DFT results

HSE12s gives Mg_{La} (q = 0) in tetragonal ordered Mg0.5Zn1.5LaAl2 in P-4m2, No. 115 (simulation box of 30 atoms) a density of states within about 0.4 eV of the Fermi energy of 0.302 states/eV per atom.
HSE12s predicts that cubic ordered PuSb0.25P0.75 in Pm-3m, No. 221 has a density of states within about 0.4 eV of the Fermi energy of 0.946 states/eV per atom, a spin polarization near the Fermi level of 92.14 % and a largest atomic spin magnetic moment of 4.914 μB.
WC predicts that trigonal ZnGeTe in P3m1, No. 156 has a density of states within about 0.4 eV of the Fermi energy of 0.380 states/eV per atom.
rev-vdW-DF2 gives v_{Ge} (q = 0) in Heusler LiNi2Ge (simulation box of 32 atoms) a density of states within about 0.4 eV of the Fermi energy of 0.572 states/eV per atom.
SG4 gives rhombohedral ordered Hf1.5Zr0.5Se3 in R-3, No. 148 a density of states within about 0.4 eV of the Fermi energy of 0.473 states/eV per atom.
DFT-r2SCAN predicts that Na_{Zr} (site 1 of 2) in rhombohedral Hf3Zr4TaN8 in R-3m, No. 166 (1 of 8 replaced) has a density of states within about 0.4 eV of the Fermi energy of 0.280 states/eV per atom.
OFR2 gives Ti2Ru3Ir3Al4 in Imm2 a density of states within about 0.4 eV of the Fermi energy of 0.270 states/eV per atom.
DFT-PBEsol gives Si_{Ge} (next to 5 Ge, 2 Mo and 3 Ti) in orthorhombic TiMo2Ge6 in C222, No. 21 (1 of 24 replaced) a density of states within about 0.4 eV of the Fermi energy of 0.400 states/eV per atom.
AM05 gives orthorhombic Si4CGe3 in Pmm2, No. 25 a density of states within about 0.4 eV of the Fermi energy of 0.094 states/eV per atom.
DFT-HSE06 gives cubic HfZrMoIr in F-43m, No. 216 a density of states within about 0.4 eV of the Fermi energy of 0.613 states/eV per atom.
r2SCAN+SOC gives Pd_{Pt} in trigonal Pt2In3 in P-3m1, No. 164 (1 of 18 replaced) a density of states within about 0.4 eV of the Fermi energy of 0.220 states/eV per atom.
TASK predicts that B_{C} (next to 3 Si and 1 Ta) in trigonal TaTi2SiC4 in P3m1, No. 156 (1 of 16 replaced) has a density of states within about 0.4 eV of the Fermi energy of 0.214 states/eV per atom.
DFT-HSE06 gives a neutral N vacancy (site 3 of 5) in Nb6WC2N5 in P1 (28-atom cell) a density of states within about 0.4 eV of the Fermi energy of 0.215 states/eV per atom.
HISS predicts that Fe_{Si} (q = 0) (next to 1 Fe and 2 Si) in monoclinic Fe2Hf3Si4 in C2/m, No. 12 (simulation box of 36 atoms) (remark: doubtful: the cells may be in different spin or electronic states, so their differences needn't come from the stated change) has a density of states within about 0.4 eV of the Fermi energy of 0.275 states/eV per atom and a net spin magnetization integrated over the cell of 16.72 μB.
DFT-r2SCAN predicts that monoclinic ZrNbVGe6 in P2, No. 3 has a density of states within about 0.4 eV of the Fermi energy of 0.333 states/eV per atom and an alloy formation enthalpy from the C222 parent compounds Zr2VGe6 and Nb2VGe6 of -3.837 meV atom⁻¹.
DFT (LDA) predicts that UNi2 in P63/mmc has a density of states within about 0.4 eV of the Fermi energy of 1.861 states/eV per atom, a spin polarization near the Fermi level of 20.13 % and a largest atomic spin magnetic moment of 0.943 μB.
r2SCAN+SOC gives monoclinic Nb4WGe3 in C2/c, No. 15 (remark: doubtful: the average over energy may be far from the value at the Fermi level itself, and can even change the other way) a density of states within about 0.4 eV of the Fermi energy of 0.516 states/eV per atom.
DFT-r2SCAN predicts that O_{N} (site 1 of 2) in rhombohedral HfNb4MoN6 in R3, No. 146 (1 of 24 replaced) has a density of states within about 0.4 eV of the Fermi energy of 0.158 states/eV per atom.
DFT-PBEsol predicts that Ir3Zn7 in P-1 has a density of states within about 0.4 eV of the Fermi energy of 0.312 states/eV per atom.
DFT-PBEsol predicts that tetragonal CoPt3Ni4 in P4/mmm, No. 123 has a density of states within about 0.4 eV of the Fermi energy of 1.411 states/eV per atom, a spin polarization near the Fermi level of -43.88 % and a largest atomic spin magnetic moment of 1.853 μB.
DFT-PBEsol gives La_{Ru} (q = 0) in tetragonal LaRuRhAs2 in I-4m2, No. 119 (simulation box of 25 atoms) a density of states within about 0.4 eV of the Fermi energy of 0.529 states/eV per atom.
OFR2 gives v_{Zn} (q = 0) (next to 6 Al, 4 Ti and 2 Zn) in orthorhombic Ti2Zn3Al3 in Pmmm, No. 47 (simulation box of 32 atoms) (remark: doubtful: the average over energy may be far from the value at the Fermi level itself, and can even change the other way) a density of states within about 0.4 eV of the Fermi energy of 0.405 states/eV per atom.
rev-vdW-DF2 predicts that Ti substituting for Ta in Ta2Co in I4/mcm (1 in 16) has a density of states within about 0.4 eV of the Fermi energy of 0.942 states/eV per atom.
optB86b-vdW predicts that Ag3Pd3InSb in Imm2 has a density of states within about 0.4 eV of the Fermi energy of 0.392 states/eV per atom.
DFT-HSE06 predicts that rhombohedral ScHf4N5 in R-3m, No. 166 has a density of states within about 0.4 eV of the Fermi energy of 0.222 states/eV per atom.
DFT-PBEsol gives tetragonal TiNb8 in I4/mmm, No. 139 a density of states within about 0.4 eV of the Fermi energy of 1.458 states/eV per atom.
DFT-r2SCAN predicts that a neutral B interstitial in SrPdSb in P63/mmc (24-atom cell) (remark: doubtful) has a density of states within about 0.4 eV of the Fermi energy of 0.304 states/eV per atom.
AM05 predicts that hexagonal Mg3Ir2CuIn3 in P-62m, No. 189 has a density of states within about 0.4 eV of the Fermi energy of 0.410 states/eV per atom.
DFT-PBEsol gives tetragonal NbW2MoCo8 in P-4m2, No. 115 a density of states within about 0.4 eV of the Fermi energy of 1.555 states/eV per atom, a spin polarization near the Fermi level of -8.92 % and a largest atomic spin magnetic moment of 0.334 μB.
DFT-PBEsol gives monoclinic Ag2CuAl in C2/m, No. 12 a density of states within about 0.4 eV of the Fermi energy of 0.311 states/eV per atom.
DFT-HSE06 predicts that rhombohedral Y17SbB36 in R-3m, No. 166 has a density of states within about 0.4 eV of the Fermi energy of 0.216 states/eV per atom.
vdW-DF predicts that orthorhombic Sc5Co2Ag in Fmmm, No. 69 has a density of states within about 0.4 eV of the Fermi energy of 1.048 states/eV per atom.